Calculated properties

A 2D sheet of Zr3NbTe8 (No. 166) (1 layer) was studied in r2SCAN+D3(BJ) (remark: doubtful), where its density of states within about 0.2 eV of the Fermi level equals 0.237 states/eV per atom.

Within PBEsol, Ru3B (Cmcm) is found to have a density of states within about 0.2 eV of the Fermi level of 0.777 states/eV per atom.

alpha-polonium(110) (11.7 Å film) was studied in HSE12s (remark: doubtful), where its density of states within about 0.2 eV of the Fermi level equals 0.473 states/eV per atom.

Sc2InSe(11-20) (No. 166) (3.6 Å film) was studied in mBEEF, where its density of states within about 0.2 eV of the Fermi level equals 0.879 states/eV per atom.

Within r2SCAN+SOC, the (110) surface of TaWSi4 (P4/mmm) (6.8 Å film) is found to have a density of states within about 0.2 eV of the Fermi level of 0.644 states/eV per atom.

Within LDA, Ta2NbC3(001) (No. 63) (8.9 Å film) is found to have a density of states within about 0.2 eV of the Fermi level of 0.356 states/eV per atom.

The (110) surface of TiVMoPt (F-43m) (4.3 Å film) was studied in MS0, where its density of states within about 0.2 eV of the Fermi level equals 1.024 states/eV per atom.

Within r2SCAN+SOC, Y2Sb(100) (No. 129) (8.8 Å film) is found to have a density of states within about 0.2 eV of the Fermi level of 1.105 states/eV per atom.

Within PBEsol, Ta2CSeTe (No. 156) is found to have a density of states within about 0.2 eV of the Fermi level of 0.196 states/eV per atom.

Within WC, RuNi2Cu2(11-20) (No. 166) (7.7 Å film) is found to have a density of states within about 0.2 eV of the Fermi level of 1.211 states/eV per atom.

Within HSE06, Hf2NiAsP(10-10) (No. 194) (9.8 Å film) is found to have a density of states within about 0.2 eV of the Fermi level of 0.345 states/eV per atom.

SrIrBN(100) (No. 129) (16.9 Å film) was studied in HSE12, where its density of states within about 0.2 eV of the Fermi level equals 0.201 states/eV per atom.